{"compound": "a free-standing (110) film of 8 cation layers cut from monoclinic (P21/c) HfO2", "system": "with 3 × (O replaced by NH) on each face per 38 Å² cell", "method": "HSE06 on r2SCAN+rVV10 geometries", "remark": "not checked against measurements; sensitive to the arrangement of H", "magnitude of the difference between its faces' vacuum levels [eV]": 0.01, "change in ionisation energy from the bare film (from the bulk band edge, mean of both faces) [eV]": -0.86}
{"compound": "vacuum-separated Hf0.5Zr0.5O2 (101) slab containing 2 cation planes and constructed from the tetragonal structure (space group P42/nmc)", "system": "indexed with a = 3.6 Å, b = 3.6 Å, c = 5.2 Å, alternating Hf/Zr layers, coverage of 4 H2O per 45 Å² surface cell on each side", "method": "PBEsol on r2SCAN+rVV10 geometries", "remark": "not checked against measurements; sensitive to the arrangement of H", "magnitude of the difference between its faces' vacuum levels [eV]": 0.02}
{"compound": "a free-standing (111) film of 5 cation layers cut from cubic P-43m ZrO2", "system": "with 4 H2O taken up on each face per 45 Å² cell", "method": "r2SCAN+rVV10", "remark": "not checked against measurements; the film left that phase as it relaxed, and what it became depends on the search; some molecules are loosely bound and turn easily; sensitive to the arrangement of H", "magnitude of the difference between its faces' vacuum levels [eV]": 0.54}
{"compound": "freestanding (001)-oriented film of θ-phase Al2O3 (C2/m, 6 cation layers thick)", "system": "indices based on a 11.8 × 2.9 × 5.6 Å unit cell, 2×1 supercell, coverage of 3 HF per 34 Å² on each side", "method": "r2SCAN on r2SCAN+rVV10 geometries", "remark": "not checked against measurements; some molecules are loosely bound and turn easily; sensitive to the arrangement of H", "magnitude of the difference between its faces' vacuum levels [eV]": 0.01}
{"compound": "free-standing (110)-cut membrane of rutile-structured TiO2 (P42/mnm) comprising 4 cationic layers", "system": "2×1 lateral supercell (A = 38 Å²), top and bottom surfaces each carrying 1 NH3", "method": "LDA on r2SCAN+rVV10 geometries", "remark": "not checked against measurements; sensitive to the arrangement of H", "magnitude of the difference between its faces' vacuum levels [eV]": 0.00}
{"compound": "freestanding (11-20)-oriented film of wurtzite ZnO (P63mc, 10 cation layers thick)", "system": "double-sided H2O adsorption, 4 per side per 29 Å² cell", "method": "LDA on r2SCAN+rVV10 geometries", "remark": "not checked against measurements; some molecules are loosely bound and turn easily; sensitive to the arrangement of H", "magnitude of the difference between its faces' vacuum levels [eV]": 0.00}
{"compound": "a free-standing (110) film of 4 cation layers cut from rutile (P42/mnm) GeO2", "system": "2×1 cell, with 1 NH3 taken up on each face per 36 Å² cell", "method": "LDA on r2SCAN+rVV10 geometries", "remark": "not checked against measurements; sensitive to the arrangement of H", "magnitude of the difference between its faces' vacuum levels [eV]": 0.00}
{"compound": "a free-standing (10-10) film of 6 cation layers cut from wurtzite (P63mc) GaN", "system": "2×1 cell, with 3 H2O taken up on each face per 33 Å² cell", "method": "PBEsol on r2SCAN+rVV10 geometries", "remark": "not checked against measurements; some molecules are loosely bound and turn easily; sensitive to the arrangement of H", "magnitude of the difference between its faces' vacuum levels [eV]": 0.00}
{"compound": "a free-standing (11-20) film of 10 cation layers cut from wurtzite (P63mc) AlN", "system": "with 3 HF taken up on each face per 27 Å² cell", "method": "PBEsol on r2SCAN+rVV10 geometries", "remark": "not checked against measurements; sensitive to the arrangement of H", "magnitude of the difference between its faces' vacuum levels [eV]": 0.01}
{"compound": "c-CeO2(111) (fluorite, Fm-3m, free-standing slab, 5 cation layers)", "system": "double-sided H2O adsorption, 7 per side per 51 Å² cell", "method": "LDA on r2SCAN+rVV10 geometries", "remark": "not checked against measurements; some molecules are loosely bound and turn easily; sensitive to the arrangement of H", "magnitude of the difference between its faces' vacuum levels [eV]": 0.00}
{"compound": "free-standing rock-salt (Fm-3m) MgO(100) slab with 8 cation layers", "system": "2×2 lateral supercell (A = 35 Å²), top and bottom surfaces each carrying 4 H2O", "method": "r2SCAN on r2SCAN+rVV10 geometries", "remark": "not checked against measurements; sensitive to the arrangement of H", "magnitude of the difference between its faces' vacuum levels [eV]": 0.00}